Simulation summary

O4 Rb2 W1 (C2/m, monoclinic), Nb(W) center, optimal growth conditions for forming the defect by r2SCAN with HSE06 band edges (remark: further charges may be stable) -> formation energy with the Fermi level at midgap 0.74 eV
CoFeCr4S8 (F-43m) by HSE06 -> calculated electronic band gap 1.61 eV
F6 Y1 Zn1 (Fm-3m, cubic) by HSE06 -> calculated electronic band gap 0.44 eV
Al2 Au3 In1 Pd3 (P-62m, hexagonal) by r2SCAN -> size of the Au NMR quadrupolar coupling C_Q 16.8 MHz, frequency of the uppermost Au NQR line 9.37 MHz
Ba2 Cu1 F14 Mg1 Mo2 (C2/c, monoclinic) by r2SCAN+U -> energy above the convex hull 38 meV per atom
Ir1 Rh5 Ti2 (Pbam, orthorhombic) by r2SCAN -> iridium electric field gradient (V_zz) -7.06 ×10²¹ V/m², electric field gradient asymmetry η at the iridium nucleus 0.16
ordered Zr0.75Ti0.25O2 (I-42m, tetragonal), Nb(Zr) center, 4d position, fractional coordinates 0, 0.5, 0.25, optimal growth conditions for forming this defect by r2SCAN with HSE06 band edges (remark: further charges may be stable) -> formation energy in the +1 charge state with the Fermi level at the valence band maximum -3.49 eV, formation energy in the 0 charge state with the Fermi level at the valence band maximum 0.61 eV
Fe2 Ga1 Nb1 (P4/mmm, tetragonal) by r2SCAN -> antiferromagnetic-to-paramagnetic transition temperature 988 K, mean-field transition temperature T_MF 1270 K, Weiss constant θ 256 K, width of the magnon spectrum 712 meV, maximum magnon velocity v_max 96 km s⁻¹, lowest magnon propagation speed 80 km s⁻¹
Sr3Mo2N6 (Imm2) by HSE06 + spin-orbit coupling -> 900 K thermoelectric power (TEP) without doping -629 μV K⁻¹
Rb3Pd2O6 (R-3) by HSE06 -> magnitude of the largest O magnetic moment within atomic spheres 0.47 μ_B, magnitude of the largest Pd magnetic moment within atomic spheres 0.17 μ_B
Al1 Ge1 Mn6 (P4/mmm, tetragonal) by r2SCAN -> magnetic moment on the aluminum atom -0.09 μ_B, magnetic moment on the germanium atom -0.09 μ_B
F2 La2 O1 Se1 (R-3m, rhombohedral), Cl(O) center, optimal growth conditions for forming the defect by r2SCAN with HSE06 band edges -> formation energy in the +1 charge state with the Fermi level at the valence band maximum -1.35 eV
Fe2 Nb1 V1 (P4/mmm, tetragonal) by r2SCAN + spin-orbit coupling -> Nb orbital magnetic moment (spin quantization axis along c) -0.013 μ_B, Fe orbital magnetic moment (spin quantization axis along c) 0.051 μ_B
Ag2 Au1 Sb1 (P4/mmm, tetragonal), 197Au Mössbauer spectrum by r2SCAN -> Au quadrupole splitting -0.14 mm/s, gold electric field gradient (V_zz) -1.28 ×10²¹ V/m², electric field gradient asymmetry η at the gold nucleus 0.00
CuAu-ordered CuInS2 (P-4m2, tetragonal), Cu(In) center by HSE06 -> ε(-/2-) − E_v 0.82 eV, E_c − ε(-/2-) 0.41 eV
Cs2 Hg2 I4 Sn1 (I4/mmm, tetragonal) by r2SCAN+rVV10 -> size of the Hg NMR quadrupolar coupling C_Q 127 MHz, frequency of the uppermost Hg NQR line 63.6 MHz
As6 Ba1 Pt4 (C2/c, monoclinic) by r2SCAN + spin-orbit coupling (remark: The undoped crystal's own electrons and holes change the coefficient by 10 μV/K or more up to 10¹⁸ per cm³ at 600 K and up to 10¹⁹ at 900 K, and the second set's often at heavier doping and lower temperature too. Those values, of which some even have their sign reversed, hang on the gap, and on giving electrons and holes the same relaxation time. r2SCAN usually makes a gap too narrow. HSE06 gives these bands a gap of 0.64 eV) -> intrinsic thermopower along the second most conductive direction at 900 K 10 μV K⁻¹
Ir1 S8 Sn3 (R-3m, rhombohedral) by r2SCAN+rVV10 -> iridium electric field gradient (V_zz) 6.43 ×10²¹ V/m², electric field gradient asymmetry η at the iridium nucleus 0.00, size of the Ir NMR quadrupolar coupling C_Q 127 MHz, frequency of the uppermost Ir NQR line 63.4 MHz
Mn3 Ta2 Ti1 (P4/mmm, tetragonal) by r2SCAN + spin-orbit coupling -> m_orb(Ti) for M ∥ a -0.012 μ_B
SnNb2O6 (C2/c) by r2SCAN + spin-orbit coupling -> intrinsic conductivity per unit relaxation time (σ/τ) along the best-conducting principal axis at T = 900 K 0.00015 ×10¹⁸ per Ω m s, second-highest principal conductivity over scattering time at 900 K without doping 5.2e-05 ×10¹⁸ per Ω m s, smallest principal value of intrinsic σ/τ at 900 K 5.1e-05 ×10¹⁸ per Ω m s
ErAu/AlGaAs2(110) interface by r2SCAN with HSE06 band edges (remark: this method failed its lab check; 4f levels left out) -> n-type SBH 0.57 eV, p-type SBH 1.16 eV
Rb2MnBr4 (I4/mmm) by r2SCAN + spin-orbit coupling -> m_orb(Mn) for M ∥ [110] 0.014 μ_B, m_orb(Mn) for M ∥ [1 −1 0] 0.014 μ_B
O20 Sn7 Ti3 (Cmmm, orthorhombic), Nb(Ti) center, 4l site at (0, 0.5, 0.3) by r2SCAN with HSE06 band edges (remark: further charges may be stable) -> classical activation barrier to radiationless hole capture at a centre of charge 0 1.86 eV
Pt2MnAl (P4/mmm) by r2SCAN + spin-orbit coupling -> Mn orbital magnetic moment (spin quantization axis along c) 0.024 μ_B, m_orb(Mn) for M ∥ a 0.021 μ_B